Calculations on a vanadium-on-Rh substitution in RhSi (space group Pnma, no. 62) with RPBE on r²SCAN geometries (remark: not checked against measurements) yield a solution energy (against bulk V and bulk Rh) of 1.42 eV.

With DD-PBE0 on HSE06 geometries, we obtain for Mg at an interstitial site in diamond cubic Si (space group Fd-3m, no. 227) (charge +1, spin 1/2, about Td symmetry, nucleus: Si with 4 Si at 2.36 to 2.43 Å and 1 Mg at 2.78 Å, 2.78 Å from the atom with the most spin, mean of 6 alike) (remark: probably depends on the cell's size; sensitive to the k-mesh; rough, as it's sensitive to the k-mesh; the isotropic part lacks core polarization) an isotropic ²⁹Si hyperfine coupling a of -14.4 MHz and an axial ²⁹Si hyperfine coupling b (A∥ = a + 2b) of 0.20 MHz.